Calculated properties

We ran hybrid DFT (HSE06) on Ca2SnZrO6 in Fm-3m and found that its computed smallest direct gap is 5.416 eV.

When GeSi2O6 in C222 ((100) plane strained biaxially by +2.4%) is calculated with DFT-PBEsol, the mean electron effective mass is 0.53 m_e.

When LaScB6C6 in R3m is calculated with MACE-MPA-0 (machine-learned potential), the formation energy is -0.10 eV/atom.

When wurtzite gallium nitride (ε_[1-100] = -1%, uniaxial) is calculated with Stillinger-Weber (force field), the energy relative to the unstrained cell is 1.006 meV/atom and the uniaxial stress, positive in tension is -2.749 GPa.